1. BAl2N3 (space group I-4m2): PBEsol (remark: without LO-TO splitting) ω_max(Γ) 973 cm⁻¹
2. K6Mn2O7 (space group P2_1/c): r²SCAN magnetic moment 0.00 Bohr magnetons per atom
3. Co2Ta (space group Fd-3m): PBEsol volumetric mass density 13.57 g/cm^3, ⟨d_NN⟩ 2.482 Å, lattice constant a 6.638 Å, mean distance between the tantalum site and the 16 closest atoms 2.782 Å; vs measured: a = 6.761 Å (C15, 298 K); Co2Ta (α, MgZn2 type, P63/mmc): density = 12.73 g/cm³ (X-ray density, X-ray diffraction)
4. ordered Sc0.5Al0.5N (space group P-3m1), +0.75% isotropic strain within the (0001) plane: PBEsol calculated band gap E_g 0.21 eV